Computed values

ScV2Ru5B2 (Cmmm) by PBE => largest spin moment on one atom 0.000 μB
ordered Sn0.5Ge0.5S (Cmc21) by rev-vdW-DF2 => density 4.565 g/cm³, mean distance to the nearest neighbour 2.484 Å, lattice constant a 5.659 Å, lattice constant b 5.750 Å, lattice constant c 11.42 Å, mean distance from the S site to its first shell of neighbours 2.512 Å